With rVV10, we obtain for Sb substituting for Te in InGaSTe (space group P-6m2) (1 in 8) (remark: doubtful: the moment doesn't fit the electron count, so bands are partly filled on this k-mesh) a net spin magnetisation per cell of 0.740 μ_B and a largest atomic spin magnetic moment of 0.184 μ_B.
Calculations on the CaPtGeSi$_2$ (100) surface (space group No. 107) (12.8 Å film) with r²SCAN yield an E$_{surf}$ of 0.91 J/m².
With PET-MAD-S 1.6 (machine-learned potential), we obtain for a neutral B interstitial in YPd3AuB (space group P-31m) (36-atom cell, from the pure elements) a formation energy E$_f$ of 1.73 eV.
With MACE-MPA-0 (machine-learned potential), we obtain for ordered Sr$_{0.5}$Ca$_{0.5}$AuIn (space group No. 12) a V/N of 26.5 A^3/atom.
With SOGGA, we obtain for MoW3Sb6 (space group Cm) a DOS within ~0.4 eV of E$_F$ of 0.488 states/eV per atom and a ΔH$_{mix}$ relative to Mo$_2$Sb$_3$ (C2/m) and W$_2$Sb$_3$ (C2/m) of -0.029 meV per atom.
Calculations on a (100) slab of Hf-Pd-Cu compound HfPd$_5$Cu$_2$ (space group No. 139) (6.0 Å film) with HSE yield a workfunction of 4.60 eV.
Calculations on the SrGeTeO$_6$ (11-20) surface (space group No. 149) (10.2 Å film) with HSE12s yield an ionization potential of 8.24 eV.
Calculations on $\mathrm{H_{i}}^{0}$ in ordered Hf$_{0.75}$Zr$_{0.25}$Se$_{1.5}$Te$_{0.5}$ (space group No. 10) (24-atom cell) with r2SCAN+D3(BJ)-ATM yield a DOS within ~0.4 eV of E$_F$ of 0.162 states/eV per atom.
With vdW-DF-cx, we obtain for a neutral C interstitial in CrSi (space group P4/nmm) (32-atom cell) a DOS within ~0.4 eV of E$_F$ of 0.473 states/eV per atom.
With GGA-PBEsol, we obtain for the francium cesium manganese bromide FrCsMn$_2$Br$_6$ (space group No. 187) (remark: not the ground state) a heat of formation of -1.32 eV per atom.
With HSE, we obtain for $\mathrm{Ca_{Y}}$ (14-fold site) in Y-Pd-In compound Y$_5$Pd$_4$In (space group No. 123) (1 in 20) (remark: doubtful) an energy of substitution of 0.35 eV.
Calculations on a (010) slab of palladium germanide Pd$_3$Ge (space group No. 62) (3.9 Å film) with GGA-PBEsol yield a calculated band gap of 0.00 eV.
With vdW-DF3-opt2, we obtain for the ordered Cd$_{0.5}$Hg$_{0.5}$S (010) surface (space group No. 26) (14.3 Å film) an EA of 5.31 eV.
Calculations on $\mathrm{Mo_{Cr}}$ in copper chromium selenide Cu$_4$CrSe$_4$ (space group No. 121) (1 in 4) with r²SCAN yield a DOS within ~0.4 eV of E$_F$ of 0.370 states/eV per atom, a degree of spin polarisation around E$_F$ of 81.54 %, a net spin magnetisation per cell of 7.998 μ_B and a largest atomic spin magnetic moment of 3.177 μ_B.
With HSE, we obtain for $\mathrm{B_{i}}^{0}$ in Sr-Mg-Al compound SrMg$_6$Al$_2$ (space group No. 123) (72-atom cell, from the pure elements) (remark: doubtful: it includes the strain energy of another functional's geometry) a formation energy E$_f$ of 1.13 eV.
With HSE, we obtain for Ge$_7$SbSSe$_6$Te (space group No. 1) (far pair) a calculated maximum gap around the Fermi energy of 0.640 eV and a calculated HOMO-LUMO gap of 0.000 eV.
With HISS, we obtain for the hafnium vanadium oxide HfV$_2$O$_6$ (space group No. 12) a magnetization M of 0.22 μB per atom.
With rev-vdW-DF2, we obtain for W$_2$Mo$_2$Si$_6$GeC$_9$ (space group No. 8) (far pair) a DOS within ~0.4 eV of E$_F$ of 0.387 states/eV per atom.
With GGA-PBEsol, we obtain for a neutral Ga-on-Ir antisite in BaIrPtGa2 (space group P4/nmm) (30-atom cell) a DOS within ~0.4 eV of E$_F$ of 0.497 states/eV per atom.
With HSE06+D3(BJ), we obtain for $\mathrm{Pb_{Sb}}$ in SbAsTe$_3$ (space group No. 12) (1 in 6) (remark: doubtful: it includes the strain energy of another functional's geometry) an energy of substitution of -0.11 eV.
With HSE, we obtain for the (110) surface of Au2GaSb (space group I-42d) (6.4 Å film) a calculated band gap of 0.00 eV.
With HSE06+D3(BJ), we obtain for $\mathrm{Bi_{Si}}$ in InSiTe$_3$ (space group No. 162) (1 in 6) (remark: doubtful: it includes the strain energy of another functional's geometry) an energy of substitution of 1.47 eV.
Calculations on the (110) surface of La2Ni3Si2 (space group C2/m) (10.4 Å film) with GGA-PBEsol yield a DOS within ~0.2 eV of E$_F$ of 0.780 states/eV per atom.
With r²SCAN, we obtain for the (100) surface of Hf8Sn (space group I4/mmm) (4.7 Å film) (remark: doubtful: it includes the strain energy of another functional's geometry) an E$_{surf}$ of 2.10 J/m².
With DFT-LDA, we obtain for the AlTiSiN (10-10) surface (space group No. 186) (12.3 Å film) (remark: doubtful: it includes the strain energy of another functional's geometry) an E$_{surf}$ of 1.50 J/m².
Calculations on $\mathrm{Ge_{Cd}}$ in stannite copper cadmium tin sulfide (space group No. 121) (1 in 4) with HSE (remark: doubtful: it includes the strain energy of another functional's geometry) yield an energy of substitution of 1.99 eV.
With GGA-PBEsol, we obtain for the BaAgSeF (100) surface (space group No. 129) (6.5 Å film) an E$_{surf}$ of 0.63 J/m².
With r²SCAN, we obtain for $\mathrm{P_{S}}$ (site 1 of 5) in CdZn$_5$S$_5$Se (space group No. 8) (1 in 15) a lattice parameter along the a axis of 6.720 Å, a lattice parameter b of 3.879 Å, a cell parameter along the c axis of 19.46 Å, a mean dopant–neighbour distance over the 4 closest atoms of 2.423 Å and a volumetric strain based on volume per atom of 0.003 %.
With GGA-PBEsol, we obtain for a N dopant on an O site (NO) (site 1 of 9) in triclinic US2O9 (space group #2) (1 in 18) a net spin magnetisation per cell of 1 μ_B and a largest atomic spin magnetic moment of 0.394 μ_B.
Calculations on the magnesium cadmium zinc telluride MgCd$_4$ZnTe$_6$ (space group No. 156) with r2SCANh yield a calculated maximum gap around the Fermi energy of 1.867 eV and a calculated HOMO-LUMO gap of 1.867 eV.
Calculations on the (110) surface of CoPtNi2 (space group P4mm) (7.4 Å film) with GGA-PBEsol yield a DOS within ~0.2 eV of E$_F$ of 1.422 states/eV per atom, a degree of spin polarisation around E$_F$ of -63.03 % and a largest atomic spin magnetic moment of 1.960 μ_B.
With r²SCAN, we obtain for Zr2MoSi2 (space group P4/mbm) a lattice parameter along the a axis of 6.712 Å and a cell parameter along the c axis of 3.799 Å.